Q: What does MS-B86bl give for the (10-10) surface of Zr6Al2P (space group P-62m) (13.0 Å film)?
A: The work function is 3.61 eV.

Q: What does BEEF-vdW give for Hf4Ta3MoGe4 (space group Pm)?
A: The volume is 18.1 Å³ per atom.